Compound & Space group & Case & Functional & Remark & Result \\
\hline
ordered Si₀.₅Ge₀.₅ & P3m1 & under an applied pressure of 1 GPa & GFN1-xTB (tight binding) & - & lowest zone-center optical phonon frequency (negative if imaginary) 47.09 1/cm \\
Cd2SeTe & R3m & +2% biaxial strain in the (0001) plane & Stillinger-Weber (force field) & - & lowest zone-center optical phonon frequency (negative if imaginary) 62.15 1/cm \\
CdPbO2 & P4mm & - & DFT (LDA) & - & lowest zone-center optical phonon frequency (negative if imaginary) 109.4 1/cm \\
ordered Hf₀.₅Zr₀.₅C & R3̄m & +2% biaxial strain parallel to (0001), zero out-of-plane strain & DFT-PBEsol & - & lowest zone-center optical phonon frequency (negative if imaginary) 154.1 1/cm \\
TiSiC₂ & R3m & biaxially strained by -1% in the (0001) plane & DFT-r2SCAN & - & lowest zone-center optical phonon frequency (negative if imaginary) 175.4 1/cm; ε∞ (isotropic average) 11.67; static refractive index n(0) averaged over directions 3.417 \\
Li3Cl2Br & P-6m2 & - & MACE-MPA-0 (machine-learned potential) & - & lowest zone-center optical phonon frequency (negative if imaginary) 15.07 1/cm \\
InSe & - & two-dimensional crystal & DFT (LDA) & - & lowest zone-center optical phonon frequency (negative if imaginary) 37.45 1/cm \\
TiCoAl2 & R3m & - & EAM (force field) & doubtful: it relaxed to a cell whose proportions differ from the given one's by over 8% & lowest zone-center optical phonon frequency (negative if imaginary) 93.76 1/cm \\
Al₃As₂Sb & Cm & - & SevenNet-0 (machine-learned potential) & - & lowest zone-center optical phonon frequency (negative if imaginary) 57.05 1/cm \\
CdMg4S5 & R3m & - & SevenNet-0 (machine-learned potential) & - & lowest zone-center optical phonon frequency (negative if imaginary) 41.66 1/cm \\
Ge₅Si₇ & Cm & - & MACE-MPA-0 (machine-learned potential) & - & lowest zone-center optical phonon frequency (negative if imaginary) 78.44 1/cm \\
GaBP₂ & P4̄m2 & - & DFT (LDA) & - & lowest zone-center optical phonon frequency (negative if imaginary) 167.6 1/cm \\